Computed values

Q: What does HSE06 give for Li₃RuO₄ (space group #217)?
A: The theoretical minimum direct energy gap is 2.79 eV.

Task: estimate the PBE0 result for CaPbF4 (space group I41/amd).
Answer: theoretical minimum direct energy gap 7.04 eV and volumetric mass density 5.76 g cm⁻³

Q: What does r2SCAN+U give for NiCoF₆ (space group #12)?
A: The theoretical minimum direct energy gap is 1.12 eV.

Task: estimate the HSE06 result for CdSO₃ (cadmium sulfite) (space group #62).
Answer: theoretical minimum direct energy gap 4.81 eV

Task: estimate the HSE06 result for Zn2SnSe4 (space group I-4).
Answer: theoretical minimum direct energy gap 1.79 eV, volumetric mass density 5.16 g cm⁻³ and energy above the convex hull of competing phases 18 meV/atom

Task: estimate the HSE06 result for MgSO₄ (magnesium sulphate) (space group #141).
Answer: theoretical minimum direct energy gap 7.95 eV and volumetric mass density 3.23 g cm⁻³
Experiment gives MgSO4 (orthorhombic, Cmcm) a density of 2.96 g/cm³.

Q: What does HSE06 give for Ba3Sc2O5Cl2 (space group I4/mmm)?
A: The theoretical minimum direct energy gap is 5.47 eV.

Q: What does HSE06 give for Na₂SnSe₂S (space group #9)?
A: The theoretical minimum direct energy gap is 2.22 eV.

Task: estimate the HSE06 result for LiGeI3 (space group P3m1).
Answer: theoretical minimum direct energy gap 2.47 eV

Q: What does HSE06 give for elpasolite K2LiScF6 (space group Fm-3m)?
A: The theoretical minimum direct energy gap is 9.49 eV.

Task: estimate the HSE06 result for LiBaInSb₂ (space group #119).
Answer: theoretical minimum direct energy gap 0.57 eV

Q: What does HSE06 give for NaH₂F₃ (space group #2)?
A: The theoretical minimum direct energy gap is 9.62 eV.